Computed values

| compound | space group | system | theory | remark | energy of substitution [eV] |
|---|---|---|---|---|---|
| ordered Si₀.₅Ge₀.₅ | C2 | Sn incorporated on the Ge sublattice (Sn_{Ge}) (site 2 of 3), substituted fraction x = 1/15 | LAK | doubtful: it includes the strain energy of another functional's geometry | 0.4 |